Calculated properties

We ran PBEsol ΔSCF on r2SCAN+rVV10 geometries on a Sn atom (in Br3Sn; bonded to 3 Br, and to 2 O of the surface) of the adsorbed product of the step O-H* + SnBr4 → O-SnBr3* + HBr on hydroxyl-covered wurtzite-type ZnO(0001) bearing 5.6 bridge-bonded OH groups per square nanometer (at a coverage of 0.92/nm²) (remark: not checked against measurements; the slab has an unscreened polarization field; the product may have lower forms; less sure, as electrons probably drifted into a level that the hole pulls down) and found that its core-level Sn 3d5/2 binding-energy shift (relative to Sn bonded to 4 Br in gaseous SnBr4) is -4.27 eV.

When hexagonal SiC (4H, P6₃mc) containing 7.6×10²⁰ Cd atoms/cm³ in place of 1.56% of the C atoms (neutral dopant in a periodic supercell, hexagonal site with 4 Si neighbors, undoped r2SCAN lattice parameters, 3m site symmetry, without SOC) is calculated with r2SCAN (remark: not checked against measurements), the shift of the valence band edge on doping (aligned at the host's cores) is -0.101 eV, the spectral weight kept by the valence band edge is 87 %, the share of the valence band edge on Cd is 0.5 %, the spin splitting of the valence band edge (minority minus majority) is 0.017 eV, the shift of the conduction band edge on doping (aligned at the host's cores) is 0.057 eV and the spectral weight kept by the conduction band edge is 87 %.

We ran HSE06 on a Li substitutional on Zn paired with a Li substitutional on Zn in monoclinic InGaZnO$_4$ (indium gallium zinc oxide) in P2/m (ordered cation arrangement, net magnetization 1 μB (q = +1), 0 μB (q = 0)) (remark: such values missed their lab check) and found that its effective phonon energy (charge +1, along the +1/0 configuration coordinate) is 23 meV, its relaxation energy (charge 0, from the geometry of charge +1) is 1.26 eV, its Huang Rhys factor (charge 0, from the geometry of charge +1) is 41, its effective phonon energy (charge 0, along the +1/0 configuration coordinate) is 27 meV and its emission width at 0 K (electron capture at charge +1) is 0.45 eV.

When a P substitutional on C paired with the C vacancy in 4H-carborundum (C h site and C k site, spin polarization 1 μB at q=+2, 0 μB at q=+1, metastable atomic arrangement at q=+2) is calculated with DD-r2SCAN, the mass-weighted displacement ΔQ between the charge states (+2/+1) is 1.70 amu^½ Å and the largest displacement of an atom between the charge states (+2/+1) is 0.18 Å.

When O interstitial near the amorphous HfO$_2$/amorphous InGaZnO$_4$ interface (depth 5.9 Å in a-InGaZnO$_4$ from interface 2, coordination: 1 In + 1 O + 1 Zn (q = 0), 1 Ga + 1 In + 1 Zn (q = -2)) is calculated with HISS (remark: one site in one model; its depth differs with its charge; the same calculation in HSE06 missed its lab check), the transition level above valence band of amorphous InGaZnO4 (0/-2) is 2.48 eV.

We ran PBEsol at r2SCAN's lattice on a Mg substitutional on Ga paired with a Si substitutional on Ga in zinc-blende gallium monophosphide in F$\bar{4}$3m (charge 0, Cs symmetry, local vibrational mode: the highest of 4 found about its light atoms, mainly a stretch of P-Si) and found that its harmonic wavenumber (64-site cell, one k-point) is 470 cm-1.

When adsorbed SiH(CH$_3$)$_3$ on Me-amd-precovered (2.5 nm⁻²) Ir(111) (1.61 nm² cell, Me-amd: N,N'-dimethylacetamidinate) is calculated with rev-vdW-DF2 (remark: this method missed its lab check on clean surfaces), the adsorption energy (negative if bound) is -0.57 eV.

We ran DD-r2SCAN on a Be substitutional on Al in alpha-aluminum(III) oxide (net magnetization 3 μB (q = +2), 2 μB (q = +1)) (remark: the spin is unsure; the carrier changes its orbital on the way; such barriers missed their lab check, and real ones can be far lower) and found that its classical capture barrier from the configuration-coordinate curves (hole capture at charge +1) is 0.00 eV and its Marcus capture barrier (hole capture at charge +1) is 0.00 eV.

We ran PBEsol on the band of the antisymmetric C-H stretch of CH3 bonded to N (the 3rd highest in wavenumber of 3 such; one mode per cell) at the reacting site after the step Hf-O-H* + SiH(NMe2)3 → Hf-O-SiH(NMe2)2* + HNMe2 (earlier: HfCl4 binds at O-H and loses Cl as HCl, then H2O replaces the grafted group's Cl with OH, releasing HCl (three times)) on α-cristobalite SiO2(101) with 4.9 single silanols per nm² (1.6 nm² cell) (remark: such values missed their lab check in r2SCAN+rVV10; the product may have lower forms) and found that its harmonic wavenumber is 2936 cm-1.

We ran rev-vdW-DF2//r2SCAN+rVV10 on the etch reaction MnCl2(s) + iPrOH(g) → MnCl(OiPr)(g) + HCl(g) of crystalline MnCl$_2$ in R-3m (remark: only r2SCAN+rVV10 has a lab check's verdict) and found that its overall reaction energy per atom removed is 2.58 eV.

We ran ωB97M-V//ωB97X-D3(BJ) on the gas-phase dissociation Co(CO)(NO)(NMe3)⁺ → Co(CO)(NO) + NMe3⁺ (remark: not checked against measurements; spin-contaminated) and found that its dissociation energy at 0 K is 2.66 eV.

When the reactant complex of the gas-phase protolysis Al(CH3)(OH)Cl + H2O → Al(OH)2Cl + CH4 (singlet) is calculated with ωB97X-D3(BJ), the H-C distance (bond that the reaction forms) is 3.79 Å and the H-C Mayer bond order (bond that the reaction forms) is 0.00.

We ran r2SCAN+rVV10 on WF6 adsorbed on bare monoclinic ZrO2(001) (coverage 0.93 per nm², reacted: split into WOF4 (with O from the surface, on O and Zr) and 2 × F (on Zr), 2 W-F bonds opened) (remark: not checked against measurements; the surface is metastable, as it has a lower form; other products may be lower) and found that its reactive adsorption energy from the gas (negative if exothermic) is -5.39 eV.

When a Ga atom (bonded to 4 O; 3.55 Å from the defect) at an O vacancy (charge +2; the missing O was bonded to 2 Ga and 1 Zn; nearest metals Ga at 1.9 Å, Ga at 2.2 Å, Zn at 2.5 Å, Ga at 3.4 Å and Ga at 3.5 Å) in amorphous Ga-Zn mixed oxide with a molar Ga-to-Zn ratio of 2:1 is calculated with r2SCAN (remark: such values missed their lab check; a learned potential made the glass), the quadrupole coupling C_Q of ⁷¹Ga is -18.5 MHz and the field-gradient asymmetry η is 0.16.

We ran r2SCAN on diffusion of interstitial Cl in orthorhombic Ni$_2$Si (dinickel silicide) in Pnma (remark: not checked against measurements; the small cell strains the interstitial, raising its energy; the small cell strains the saddle, raising its energy; an unconverged hop may be higher) and found that its migration barrier for diffusion along [010] (without zero-point energy) is 0.60 eV and its migration barrier for diffusion along [010] (with zero-point energy) is 0.60 eV.

We ran ωB97M-V//ωB97X-D3(BJ) on the gas-phase ion-pair formation e⁻ + Cu(nacnac)(CNMe) → Cu(CNMe)⁻ (as loosely held pieces) + nacnac⁺ (rearranged) + e⁻ (CNMe: methyl isocyanide, nacnac: N,N'-dimethyl-2,4-pentanediiminato) (remark: not checked against measurements) and found that its thermochemical threshold energy at 0 K is 7.72 eV.

We ran r2SCAN + harmonic transition-state theory on diffusion of interstitial F in trigonal Nb$_2$N (niobium subnitride) in P$\bar{3}$1m (along the fastest axis, which lies in the (001) plane, F$_2$ pressure of 1 bar, dilute-solution approximation, ignoring compound phases) (remark: not checked against measurements; one hop wasn't confirmed by a DFT saddle, so a barrier may be higher; beyond the dilute limit, so only a formal value) and found that its log10 of the permeability in atoms/(m s) (100 °C) is 20.0, its log10 of the permeability in atoms/(m s) (400 °C) is 18.9 and its log10 of the permeability in atoms/(m s) (800 °C) is 18.4.

We ran LAK on r2SCAN geometries on an O atom (bonded to 3 In and 1 Ga; 2.91 Å from the defect) at an O vacancy holding two H (charge 0; as two H on metals; the missing O was bonded to 3 In and 1 Ga; nearest metals Ga at 2.1 Å, In at 2.2 Å, In at 2.2 Å, In at 2.3 Å and In at 3.6 Å) in amorphous In-Ga mixed oxide with a molar In-to-Ga ratio of 3:1 (remark: such values missed their lab check; a learned potential made the glass) and found that its quadrupole coupling C_Q of ¹⁷O is 1.35 MHz.

We ran DD-RSH-CAM on Bi on Sb's site in orthorhombic Sb2Se3 in Pnma (on the 4c site with 6 Se neighbours at a mean 2.95 Å) (remark: a charge may not be stable; a further charge may be stable) and found that its highest stable charge is 2 e and its lowest stable charge is 0.00 e.

We ran rev-vdW-DF2 on the band of the antisymmetric Si-C stretch of CH3 bonded to Si (mixed with the rock of CH3 bonded to Si; the lower in wavenumber of 2 such; one mode per cell) at the reacting site after the step N-H* + SiMe2(NMe2)2 → N-SiMe2(NMe2)* + HNMe2 on (0001)-oriented β-Si$_3$N$_4$ with 6.0 NH$_2$ and 6.0 NH surface species per nm² (cell area 1.5 nm²) (remark: not checked against measurements; the product may have lower forms) and found that its infrared intensity (per cell, field normal to the surface) is 0.0 km/mol.

We ran r2SCAN on a free-standing 1.18 nm thick (001) film of tetragonal W$_2$N (ditungsten nitride) in I4$_1$/amd (18-atomic-layer slab, W-terminated on both sides, unrelaxed spacing of 0.14 Å to the subsurface N layer) (remark: this method missed its lab check on elements' work functions) and found that its work function is 3.93 eV.

When the reaction Si3H8* → SiH3SiHSiH3* + H* on Si-terminated C54-TiSi2(111) precovered with 8.8 Br per nm² (1.36 nm² cell) is calculated with rev-vdW-DF2 (remark: the layer has a lower arrangement that the search missed; the surface itself rearranges; counts from the reactant's rearranged layer; the top may be too high, as its layer is in a higher form than the reactant's; the search may have missed a lower arrangement of the layer; may include a further rebuilding of the surface; the layer is metastable), the Si-H distance in the transition state (breaking bond) is 2.03 Å, the magnitude of the transition state's imaginary frequency (rigid slab) is 826 cm-1, the net Bader charge on the adsorbate in the transition state is -0.29 e and the zero-point correction to the forward barrier is -0.06 eV.

When a Sn substitutional on Hf paired with interstitial N in m-hafnium(IV) oxide (global-minimum configuration found for each charge state) is calculated with r2SCAN (remark: the supercell may bias an open shell's anisotropy; not checked against measurements), the slope of the formation energy with tensile biaxial strain in the (001) plane (charge 0) is -152 meV/% and the slope of the formation energy with tensile strain under uniaxial stress along [100] (charge 0) is 35 meV/%.

When substitutional Al paired with substitutional Si in cubic C (carbon) in Fd$\bar{3}$m (charge state +1) is calculated with r2SCAN (remark: such values missed their lab check; one k-point can split like atoms by about 0.3 eV), the initial-state C 1s binding-energy shift from the perfect crystal (mean over 2 atoms 1.7 Å from the defect's centre) is 0.04 eV, the initial-state C 1s binding-energy shift from the perfect crystal (one atom 1.8 Å from the defect's centre) is 0.02 eV, the initial-state C 1s binding-energy shift from the perfect crystal (mean over 3 atoms 2.5 Å from the defect's centre) is -0.65 eV, the initial-state C 1s binding-energy shift from the perfect crystal (mean over 2 atoms 2.6 Å from the defect's centre, the lower in value of 2 sorts there) is 0.67 eV, the initial-state C 1s binding-energy shift from the perfect crystal (mean over 2 atoms 2.6 Å from the defect's centre, the higher in value of 2 sorts there) is 2.11 eV and the initial-state C 1s binding-energy shift from the perfect crystal (one atom 2.7 Å from the defect's centre) is 2.10 eV.